First-principles data

According to HSE06 hybrid DFT, a Fe atom occupying a Rh lattice site (next to 5 Pt and 7 Rh) in Rh7Pt5 (No. 12) (1 in every 21 substituted) (remark: doubtful) has a ΔE_sub of -3.54 eV. At the r2SCAN meta-GGA level, the Ta3Nb8(001) surface (No. 12) (slab thickness = 6.2 Å) shows a DOS within ~0.2 eV of E_F of 1.038 states/eV per atom. At the rVV10 level, SnZnS2 (No. 186) shows an elastic modulus C13 of 20.34 GPa, an elastic modulus C33 of 63.92 GPa, an elastic modulus C44 of 10.12 GPa and a Poisson's ratio (Voigt–Reuss–Hill average) of 0.324. At the r2SCAN meta-GGA level, the BaMgO2(001) surface (No. 62) (slab thickness = 12.0 Å) (remark: doubtful: it includes the strain energy of another functional's geometry) shows a surface energy of 0.93 J/m^2.